Calculations on Ba$_3$SiO$_5$ (P$\bar{4}$3m) with DFT-r2SCAN yield a max. longitudinal piezo coefficient e of 0.84 C/m², a maximum longitudinal piezoelectric strain constant of 11.2 pC/N, a maximum shear piezoelectric coefficient d of 19.5 pC/N, a magnitude of the piezoelectric charge constant under hydrostatic pressure of 0.0 pC/N, a largest longitudinal open-circuit electric field per unit uniaxial stress of 77.4 mV m/N and a square of the maximum thickness-mode electromechanical coupling factor of 3.9 %.
Calculations on Li2VO(SO4)2 (I4cm) with r2SCAN+U and HSE06 yield a max. longitudinal piezo coefficient e of 0.18 C/m², a maximum longitudinal piezoelectric strain constant of 6.9 pC/N, a maximum shear piezoelectric coefficient d of 17.2 pC/N, a magnitude of the piezoelectric charge constant under hydrostatic pressure of 1.0 pC/N, a largest longitudinal open-circuit electric field per unit uniaxial stress of 146 mV m/N and a square of the maximum thickness-mode electromechanical coupling factor of 0.8 %.
Calculations on Ti$_2$O$_2$F$_3$ (Cc) with r2SCAN+U and HSE06 yield a max. longitudinal piezo coefficient e of 0.93 C/m², a maximum longitudinal piezoelectric strain constant of 7.2 pC/N, a maximum shear piezoelectric coefficient d of 13.0 pC/N, a magnitude of the piezoelectric charge constant under hydrostatic pressure of 1.8 pC/N, a largest longitudinal open-circuit electric field per unit uniaxial stress of 33.8 mV m/N and a square of the maximum thickness-mode electromechanical coupling factor of 1.9 %.
With DFT-r2SCAN, we obtain for ScZrTaO$_6$ (P4$_2$nm) a max. longitudinal piezo coefficient e of 0.20 C/m², a maximum longitudinal piezoelectric strain constant of 0.6 pC/N, a maximum shear piezoelectric coefficient d of 1.1 pC/N, a magnitude of the piezoelectric charge constant under hydrostatic pressure of 0.9 pC/N, a largest longitudinal open-circuit electric field per unit uniaxial stress of 1.9 mV m/N and a square of the maximum thickness-mode electromechanical coupling factor of 0.0 %.
With DFT-r2SCAN, we obtain for the Zr-Ni-Al-Bi compound Zr2Ni2AlBi (I-42d, tetragonal) a max. longitudinal piezo coefficient e of 0.05 C/m², a maximum longitudinal piezoelectric strain constant of 0.4 pC/N, a maximum shear piezoelectric coefficient d of 0.9 pC/N, a magnitude of the piezoelectric charge constant under hydrostatic pressure of 0.0 pC/N, a largest longitudinal open-circuit electric field per unit uniaxial stress of 1.6 mV m/N and a square of the maximum thickness-mode electromechanical coupling factor of 0.0 %.
With DFT-r2SCAN, we obtain for Bi$_{12}$SiO$_{20}$ (I23) a max. longitudinal piezo coefficient e of 1.58 C/m², a maximum longitudinal piezoelectric strain constant of 34.4 pC/N, a maximum shear piezoelectric coefficient d of 59.6 pC/N, a magnitude of the piezoelectric charge constant under hydrostatic pressure of 0.0 pC/N, a largest longitudinal open-circuit electric field per unit uniaxial stress of 76.4 mV m/N and a square of the maximum thickness-mode electromechanical coupling factor of 6.6 %.
Calculations on Ca$_3$C$_3$Se (P$\bar{6}$m2) with DFT-r2SCAN yield a max. longitudinal piezo coefficient e of 0.68 C/m², a maximum longitudinal piezoelectric strain constant of 13.4 pC/N, a maximum shear piezoelectric coefficient d of 26.9 pC/N, a magnitude of the piezoelectric charge constant under hydrostatic pressure of 0.0 pC/N, a largest longitudinal open-circuit electric field per unit uniaxial stress of 105 mV m/N and a square of the maximum thickness-mode electromechanical coupling factor of 3.6 %.
With DFT-r2SCAN, we obtain for YInWO$_6$ (P4$_2$nm) a max. longitudinal piezo coefficient e of 0.44 C/m², a maximum longitudinal piezoelectric strain constant of 2.4 pC/N, a maximum shear piezoelectric coefficient d of 5.1 pC/N, a magnitude of the piezoelectric charge constant under hydrostatic pressure of 2.2 pC/N, a largest longitudinal open-circuit electric field per unit uniaxial stress of 9.9 mV m/N and a square of the maximum thickness-mode electromechanical coupling factor of 0.3 %.